Calculated properties

Formula; Space group; Functional; Result
Hg2GeF8; C2/m; r²SCAN; cell volume per atom 13.4 Å³ per atom
C40H16Br2N8O2; C2; r2SCAN+rVV10; "magnitude of e²qQ/h at the Br site 547 MHz; highest Br NQR frequency 274 MHz"
Zr4PS5; C2/m; r²SCAN; worst-axis ρ0λ 72.7 ×10⁻¹⁶ Ω m²
ThRhH4; P21/m; HSE; calculated electronic band gap Eg with SOC included 0.00 eV